Calculated properties

At the r2SCAN level, FeCd2Ag [P4/mmm, No. 123] (+3% biaxial strain in the (001) plane) (remark: doubtful: the differences between the cells may be largely numerical noise or rounding; without LO-TO splitting) shows a highest-frequency Γ mode without LO–TO splitting of 192 cm-1.

According to vdW-DF-cx, Ti3Sn [Pm-3m] (+0.5% uniaxial strain along [111]) (remark: without LO-TO splitting) has a highest-frequency Γ mode without LO–TO splitting of 247 cm-1.

At the r2SCAN level, RbIF2 [P63/mmc, No. 194] (on the lattice of CsIF2) (remark: without LO-TO splitting) shows a highest-frequency Γ mode without LO–TO splitting of 451 cm-1.

At the r2SCAN level, Pb4SSe3 [P4/mmm, No. 123] (remark: without LO-TO splitting) shows a highest-frequency Γ mode without LO–TO splitting of 175 cm-1.

According to r2SCAN, AgCu2AsS4 [Pmn21, No. 31] (remark: without LO-TO splitting) has a highest-frequency Γ mode without LO–TO splitting of 365 cm-1.

At the r2SCAN level, Rh3Cu6InSn2 [C2/m, No. 12] (+4.5% shear strain between [010] and [100]) (remark: without LO-TO splitting) shows a highest-frequency Γ mode without LO–TO splitting of 236 cm-1.

According to PBEsol, GaAl5N6 [P31m, No. 157] (remark: without LO-TO splitting) has a highest-frequency Γ mode without LO–TO splitting of 723 cm-1.

According to PET-OMat-S (machine-learned potential), antiperovskite Mn4N [Pm-3m] (+1% uniaxial strain along [001]) (remark: without LO-TO splitting) has a highest-frequency Γ mode without LO–TO splitting of 621 cm-1.